Calculated properties

| Formula | Space group | Functional | Result |
|---|---|---|---|
| barium calcium tin oxide (Ba3CaSn2O9) | P-3m1, no. 164 | r²SCAN | 5p orbital population per Ba atom (occupied states) 5.9; occupied Ba 5p band center relative to the Fermi level -10.67 eV; 5s orbital population per Sn atom (occupied states) 0.6; occupied Sn 5s band center relative to the Fermi level -6.10 eV; 5p orbital population per Sn atom (occupied states) 0.9; occupied Sn 5p band center relative to the Fermi level -3.42 eV |
| LaPTe | P21/m | r2SCAN+rVV10 | 5d orbital population per La atom (occupied states) 2.1; occupied La 5d band center relative to the Fermi level -2.75 eV; 4f orbital population per La atom (occupied states) 0.2; occupied La 4f band center relative to the Fermi level -1.37 eV; 3p orbital population per P atom (occupied states) 3.5; occupied P 3p band center relative to the Fermi level -2.79 eV |